Formula & Space group & Method & Remark & Formation enthalpy [eV/atom] \\
\hline
trigonal ordered NbSe$_{1.25}$Te$_{0.75}$ & P3m1, #156 & PBE+D3(BJ) & - & -0.69 \\
orthorhombic BaSrHfTiO$_{6}$ & Pmmm, #47 & DFT-r2SCAN & doubtful: it includes the strain energy of another functional's geometry & -3.57 \\
HfZrSe4 & Cmmm & WC & doubtful: it includes the strain energy of another functional's geometry & -1.20 \\
tetragonal ordered InP$_{0.6}$As$_{0.4}$ & I$\bar{4}$m2, #119 & DFT (LDA) & - & -0.21 \\
orthorhombic La$_{11}$Fe$_{4}$In$_{9}$ & Cmmm, #65 & DFT-PBE & - & -0.31 \\
tetragonal Ba$_{2}$FeNbO$_{6}$ & P4/mmm, #123 & DFT-r2SCAN & not the ground state; doubtful: it includes the strain energy of another functional's geometry & -2.78 \\
Ge5HfN8 & Pm & DFT-r2SCAN & doubtful: it includes the strain energy of another functional's geometry & -0.35 \\
NbRu & R-3m & DFT-PBE & doubtful: it includes the strain energy of another functional's geometry & 0.06 \\
Mg2CdCaS4 & Cm & DFT (LDA) & - & -1.45 \\
tetragonal ZrNiAuIn & P4mm, #99 & DFT-PBEsol & doubtful: it includes the strain energy of another functional's geometry & -0.35 \\
orthorhombic AgGaSSe & I2$_{1}$2$_{1}$2$_{1}$, #24 & DFT-PBE & - & -0.48 \\
orthorhombic Ti$_{3}$WSi$_{8}$ & Amm2, #38 & PET-OMAD-S (machine-learned potential) & - & -0.53 \\
inverse spinel Cd$_{2}$SnO$_{4}$ & Imma, #74 & PBE+D3(BJ) & doubtful: it includes the strain energy of another functional's geometry & -1.25 \\
SrCdPb2S6 & I-42m & SevenNet-l3i5 (machine-learned potential) & - & -0.44 \\
rhombohedral CaAl$_{2}$HfO$_{6}$ & R32, #155 & DFT-PBEsol & doubtful: it includes the strain energy of another functional's geometry & -3.11 \\
rhombohedral Au$_{5}$Ga & R32, #155 & DFT-PBEsol & - & -0.07 \\
Zr3GeO8 & P2/m & MACE-MPA-0 (machine-learned potential) & - & -3.01 \\
YAlInN3 & P3m1 & MACE-MPA-0 (machine-learned potential) & - & -0.74 \\
Sc3YAl2N6 & Cm & DFT (LDA) & doubtful: it includes the strain energy of another functional's geometry & -1.81 \\
hexagonal ScFeGe & P$\bar{6}$2m, #189 & SevenNet-0 (machine-learned potential) & - & -0.62 \\
orthorhombic SbB$_{3}$N$_{4}$ & Pmm2, #25 & DFT (LDA) & - & -0.18 \\
TaVS5 & I4mm & DFT-PBEsol & doubtful: it includes the strain energy of another functional's geometry & -0.42 \\
monoclinic ordered InP$_{0.75}$As$_{0.25}$ & Cm, #8 & DFT-PBEsol & - & -0.20 \\
cubic AuNiZn$_{2}$ & Fm$\bar{3}$m, #225 & DFT-r2SCAN & doubtful: it includes the strain energy of another functional's geometry & -0.16 \\
B4Ni4Sm & No. 86 & DFT-PBE & - & -0.40 \\
orthorhombic Hf$_{2}$MoMnAl$_{2}$ & Amm2, #38 & DFT-PBE & - & -0.34 \\
tetragonal KAg$_{2}$BN$_{2}$ & I4/mmm, #139 & DFT-r2SCAN & - & -0.02 \\
tetragonal CdSnSeTe & P4/mmm, #123 & DFT-PBEsol & - & -0.35 \\
cubic Cs$_{2}$AgAuCl$_{6}$ & Fm$\bar{3}$m, #225 & PBEsol+D3(BJ) & doubtful: it includes the strain energy of another functional's geometry & -1.21 \\
rhombohedral Mn$_{2}$Ag$_{4}$GaPb & R$\bar{3}$m, #166 & WC & doubtful: it includes the strain energy of another functional's geometry & 0.22 \\
hexagonal BiNbC$_{2}$ & P6$_{3}$mc, #186 & r²SCAN+D3(BJ) & - & 0.68 \\
orthorhombic GeHfO$_{4}$ & Cmmm, #65 & DFT-PBEsol & doubtful: it includes the strain energy of another functional's geometry & -2.56 \\